DFT results

isolated Co adatom on Ru(0001) with 25% Mo in the top layer by transition-state theory on r²SCAN+rVV10 (remark: not checked against measurements; the added element's arrangement is assumed) → per-path rate constant for hopping in the lowest-barrier direction at 25 °C 2.9e+06 s⁻¹, per-path rate constant for hopping in the lowest-barrier direction at 100 °C 4.7e+07 s⁻¹, per-path rate constant for hopping in the lowest-barrier direction at 250 °C 1.1e+09 s⁻¹, per-path rate constant for hopping in the lowest-barrier direction at 400 °C 6.4e+09 s⁻¹
Mo/β-Si3N4(0001) (single adatom, clean surface) by transition-state theory on PBEsol with r²SCAN+rVV10's prefactor (remark: the same calculation in r2SCAN+rVV10 missed its lab check on barriers; the surface is metastable, as it has a lower form) → per-path rate constant for hopping in the lowest-barrier direction at 25 °C 7.8e-40 s⁻¹, per-path rate constant for hopping in the lowest-barrier direction at 100 °C 1.9e-29 s⁻¹, per-path rate constant for hopping in the lowest-barrier direction at 250 °C 1.4e-17 s⁻¹, per-path rate constant for hopping in the lowest-barrier direction at 400 °C 5.2e-11 s⁻¹
a single In adatom on Re(0001) by transition-state theory on r²SCAN+rVV10 (remark: this method missed its lab check on barriers; only a scale, as the barrier is under 3 kT) → per-path rate constant for hopping in the lowest-barrier direction at 250 °C 1.2e+11 s⁻¹, per-path rate constant for hopping in the lowest-barrier direction at 400 °C 2.1e+11 s⁻¹
lone Zr ad-atom on Ir(111) by transition-state theory on RPBE with r²SCAN+rVV10's prefactor (remark: the same calculation in r2SCAN+rVV10 missed its lab check on barriers) → per-path rate constant for hopping in the lowest-barrier direction at 25 °C 1e+06 s⁻¹, per-path rate constant for hopping in the lowest-barrier direction at 100 °C 2e+07 s⁻¹, per-path rate constant for hopping in the lowest-barrier direction at 250 °C 5.8e+08 s⁻¹, per-path rate constant for hopping in the lowest-barrier direction at 400 °C 3.8e+09 s⁻¹
isolated Co adatom on strained Ag(111) (in-plane ε_xx = ε_yy = −1.5%) by transition-state theory on RPBE with r²SCAN+rVV10's prefactor (remark: not checked against measurements; only a scale, as the barrier is under 3 kT) → per-path rate constant for hopping in the lowest-barrier direction at 25 °C 3.8e+11 s⁻¹, per-path rate constant for hopping in the lowest-barrier direction at 100 °C 5.3e+11 s⁻¹, per-path rate constant for hopping in the lowest-barrier direction at 250 °C 7.9e+11 s⁻¹, per-path rate constant for hopping in the lowest-barrier direction at 400 °C 9.8e+11 s⁻¹
lone Pb ad-atom on Pd(111) by transition-state theory on r²SCAN+rVV10 with PBEsol's prefactor (remark: this method missed its lab check on barriers; the slab's magnetism may be an artefact; only a scale, as the barrier is under 3 kT) → per-path rate constant for hopping in the lowest-barrier direction at 250 °C 9.8e+10 s⁻¹, per-path rate constant for hopping in the lowest-barrier direction at 400 °C 1.7e+11 s⁻¹
lone Mg ad-atom on Au(111) by transition-state theory on PBEsol with r²SCAN+rVV10's prefactor (remark: the same calculation in r2SCAN+rVV10 missed its lab check on barriers; only a scale, as the barrier is under 3 kT) → per-path rate constant for hopping in the lowest-barrier direction at 25 °C 3.2e+11 s⁻¹, per-path rate constant for hopping in the lowest-barrier direction at 100 °C 5.1e+11 s⁻¹, per-path rate constant for hopping in the lowest-barrier direction at 250 °C 8.4e+11 s⁻¹, per-path rate constant for hopping in the lowest-barrier direction at 400 °C 1.1e+12 s⁻¹
one Ga adatom on Si(111):F (one F on each surface Si) by transition-state theory on HSE06//r²SCAN+rVV10 with r²SCAN+rVV10's prefactor (remark: the same calculation in r2SCAN+rVV10 missed its lab check on barriers; the program warned about an electronic state; an idealized termination) → per-path rate constant for hopping in the lowest-barrier direction at 25 °C 4.5e+10 s⁻¹
isolated W adatom on Cu(111) with 25% Ti in the top layer by transition-state theory on r²SCAN+rVV10 (remark: not checked against measurements; the adatom is metastable, as it's lower once it enters or rearranges the surface; the added element's arrangement is assumed; only a scale, as the barrier is under 3 kT) → per-path rate constant for hopping in the lowest-barrier direction at 100 °C 6.2e+10 s⁻¹, per-path rate constant for hopping in the lowest-barrier direction at 250 °C 1.3e+11 s⁻¹, per-path rate constant for hopping in the lowest-barrier direction at 400 °C 2e+11 s⁻¹
single Ga adatom on 1L-MoS2 by transition-state theory on PBEsol with r²SCAN+rVV10's prefactor (remark: the same calculation in r2SCAN+rVV10 missed its lab check on barriers; only a scale, as the barrier is under 3 kT) → per-path rate constant for hopping in the lowest-barrier direction at 400 °C 3.7e+11 s⁻¹
lone Zn ad-atom on Os(0001) by transition-state theory on r²SCAN+rVV10 (remark: this method missed its lab check on barriers; only a scale, as the barrier is under 3 kT) → per-path rate constant for hopping in the lowest-barrier direction at 400 °C 2e+11 s⁻¹
single Al adatom on 1L-WSe2 by transition-state theory on r²SCAN+rVV10 (remark: this method missed its lab check on barriers; the program warned about an electronic state) → per-path rate constant for hopping in the lowest-barrier direction at 25 °C 5.5e+09 s⁻¹, per-path rate constant for hopping in the lowest-barrier direction at 100 °C 2e+10 s⁻¹, per-path rate constant for hopping in the lowest-barrier direction at 250 °C 9.2e+10 s⁻¹